Calculated properties

| compound | theory | zirconium-chlorine distance in the activated complex (bond being broken) [Å] | Cl-Si bond length in the transition state (forming bond) [Å] | rigid-slab imaginary frequency at the first-order saddle point, given as a positive number [cm^-1] | net atomic Bader charges summed over the adsorbate in the transition state [e] | ZPE correction to E_a,fwd [eV] |
|---|---|---|---|---|---|---|
| reaction ZrCp2Cl2* + SiCl3* → ZrCp2Cl* + SiCl4* on Si-terminated ZrSi2(021) (axes c < a < b) | rev-vdW-DF2 | 3.49 | 2.20 | 61 | -0.74 | -0.02 |